[transition-state theory on rev-vdW-DF2//r²SCAN+rVV10] a-SiO2 with a surface OH coverage of 4.1 per nm², reaction OH* + benzotriazole → C6H4N3* + H2O, 1.45 nm² cell, gas at 10 Pa (remark: this method missed its lab check on sticking probabilities; one patch of a glass that a learned potential made; the slab has a lower form): Arrhenius activation energy of the surface reaction starting from the adsorbed state at 250 °C = 1.22 eV, base-10 logarithm of the unimolecular rate constant from the adsorbed state in s⁻¹ at 250 °C = 0.9, log10 of the backward rate constant (s⁻¹) at 250 °C = 8.9, log10 of the reactive sticking probability at 250 °C = -5.4
[transition-state theory on r²SCAN+rVV10] β-Si3N4(0001) with 6.0 OH and 6.0 NH per nm², reaction O-H* + HfCpCl3 → O-Hf(C5H5)Cl2* + HCl (HfCpCl3 = trichloro(cyclopentadienyl)hafnium), 1.50 nm² cell, gas at 10 Pa (remark: this method missed its lab check on sticking probabilities; includes a surface proton's move; the slab has a lower form): Arrhenius activation energy of the surface reaction starting from the adsorbed state at 250 °C = 1.00 eV, log10(A / s⁻¹) for the reaction from the adsorbed state at 250 °C = 13.1, base-10 logarithm of the unimolecular rate constant from the adsorbed state in s⁻¹ at 250 °C = 3.4